Computed values

crystal	symmetry	case	functional	remark	result
In2AlBAs4	Amm2	Si_{B}, 1 in every 4 substituted	LDA	doubtful	net μ_spin per cell 0.004 μ_B; largest local spin magnetic moment μ_spin 0.000 μ_B
KCdBiCl6	P312	neutral F interstitial, 27-atom cell	PBEsol	-	net μ_spin per cell 1 μ_B; largest local spin magnetic moment μ_spin 0.414 μ_B
GeSe2	I-42d	Bi substituting for Se, 1 in 32	PBEsol	-	net μ_spin per cell 1 μ_B; largest local spin magnetic moment μ_spin 0.274 μ_B
Hf2Pt2AlSb	Fdd2	neutral Hf vacancy, 24-atom cell	r2SCAN	doubtful: the moment doesn't fit the electron count, so bands are partly filled on this k-mesh	net μ_spin per cell 1.004 μ_B; largest local spin magnetic moment μ_spin 0.060 μ_B
K2LiSb	Cmcm	neutral V_{Sb}, supercell of 32 atoms	r2SCAN	-	net μ_spin per cell 1 μ_B; largest local spin magnetic moment μ_spin 0.058 μ_B
ilmenite-type ZnSiO3	R-3	Na substituting for Zn, 1 in 8	AM05	doubtful: the moment doesn't fit the electron count, so bands are partly filled on this k-mesh	net μ_spin per cell 0.746 μ_B; largest local spin magnetic moment μ_spin 0.041 μ_B
half-Heusler TiPtGe	F-43m	vanadium at the germanium position, 25% V doping	PBEsol+SOC	doubtful: the moment doesn't fit the electron count, so bands are partly filled on this k-mesh	net μ_spin per cell 1.476 μ_B; largest local spin magnetic moment μ_spin 1.506 μ_B; max. abs. orbital moment on a single atom 0.054 μ_B
HgC4N2H4Br2	C2/m	neutral V_{C}, supercell of 26 atoms	mTASK	doubtful: the cell's symmetry or starting geometry may have kept it from a lower structure	net μ_spin per cell 2.001 μ_B
NaLi2MoF6	R-3	Br_{F}, 1 in every 24 substituted	r2SCAN	-	net μ_spin per cell 12 μ_B; largest local spin magnetic moment μ_spin 1.979 μ_B
LaSi2TaO8	I-4	N substituting for O (site 2 of 2), 1 in 32	PBEsol	-	net μ_spin per cell 1 μ_B; largest local spin magnetic moment μ_spin 0.462 μ_B
Na2Mn3Cl8	R-3m	O substituting for Cl (3-fold site), 1 in 16	r2SCAN	-	net μ_spin per cell 29 μ_B; largest local spin magnetic moment μ_spin 4.525 μ_B
chalcopyrite copper gallium diselenide	-	Fe_{Ga}, 1 in every 8 substituted	PBEsol	doubtful: the moment doesn't fit the electron count, so bands are partly filled on this k-mesh	net μ_spin per cell 4.188 μ_B; largest local spin magnetic moment μ_spin 3.154 μ_B
Al2MnWO8	Cmmm	neutral Mn-on-Al antisite, 48-atom cell	rMS-RPBEl	-	net μ_spin per cell 16 μ_B; largest local spin magnetic moment μ_spin 3.392 μ_B
wurtzite-derived zinc silicon nitride	-	Ni_{Zn}, 1 in every 8 substituted	PBEsol	-	net μ_spin per cell 2 μ_B; largest local spin magnetic moment μ_spin 1.373 μ_B
PbB2ZrO6	R-3	Ga_{Pb}, 1 in every 7 substituted	r2SCAN+rVV10	-	net μ_spin per cell 1 μ_B; largest local spin magnetic moment μ_spin 0.404 μ_B
Mo3S2Se4	-	As_{S} (site 2 of 2) in a sheet, 16.7% As doping	PBEsol	doubtful: the moment doesn't fit the electron count, so bands are partly filled on this k-mesh	net μ_spin per cell 0.537 μ_B; largest local spin magnetic moment μ_spin 0.079 μ_B
InAlAsSb	R3m	neutral V_{In} (next to 1 As and 3 Sb), supercell of 32 atoms	PBEsol	doubtful	net μ_spin per cell 0.210 μ_B; largest local spin magnetic moment μ_spin 0.022 μ_B
Mo2VSe2Te4	P3m1	neutral Se_{Te} (site 1 of 4), supercell of 36 atoms	rVV10	doubtful: the moment doesn't fit the electron count, so bands are partly filled on this k-mesh	net μ_spin per cell 4.168 μ_B; largest local spin magnetic moment μ_spin 1.100 μ_B
tetragonal strontium tungstate	-	Ir_{W}, 1 in every 4 substituted	LDA	-	net μ_spin per cell 1 μ_B; largest local spin magnetic moment μ_spin 0.418 μ_B
NaAgGa2S4	I-4	neutral S_{Ag}, supercell of 32 atoms	WC	-	net μ_spin per cell 1 μ_B; largest local spin magnetic moment μ_spin 0.529 μ_B
KLiZnO2	C2/m	Bi_{Zn}, 1 in every 6 substituted	r2SCAN-L	-	net μ_spin per cell 1 μ_B; largest local spin magnetic moment μ_spin 0.336 μ_B
MgAg2SnSe4	I-42m	As_{Se}, 12.5% As doping	PBEsol	doubtful	net μ_spin per cell 0.247 μ_B; largest local spin magnetic moment μ_spin 0.058 μ_B
ZrGe2N4	R3m	Fe substituting for Ge (3-fold site), 1 in 8	PBEsol+SOC	-	net μ_spin per cell 3.999 μ_B; largest local spin magnetic moment μ_spin 3.044 μ_B; max. abs. orbital moment on a single atom 0.011 μ_B
Sr6Ga5N	R-3c	Fe substituting for Ga (3-fold site), 1 in 10	HSE06	-	net μ_spin per cell 1.475 μ_B; largest local spin magnetic moment μ_spin 3.034 μ_B